Calculated properties

| compound | space group | method | result |
|---|---|---|---|
| Ga$_{3}$SbSe$_{2}$Br$_{2}$ | No. 44 | DFT-HSE06 | theoretical least direct gap 1.71 eV; density 4.05 g/cm³ |
| rhombohedral KIO$_{3}$ | - | G0W0@r²SCAN (with r²SCAN's spin-orbit coupling added) | theoretical least direct gap by G0W0 with spin-orbit coupling 4.44 eV; theoretical excess of the least direct gap over the band gap by G0W0 with spin-orbit coupling 0.00 eV |
| half-Heusler ZrRhBi | - | r²SCAN+rVV10 | density-of-states mass of the electrons 3.66 mₑ; electron mass in the lightest direction 1.29 mₑ; electron mass in the heaviest direction 1.29 mₑ; electrons' distance to the next band at their edge 0.38 eV; density-of-states mass of the holes 1.61 mₑ; hole mass in the lightest direction 0.53 mₑ |
| Be$_{3}$Al$_{3}$C$_{3}$N | No. 160 | Slack's formula on r²SCAN's elastic constants | lattice thermal conductivity at 300 K by Slack's formula 72.4 W/(m K) |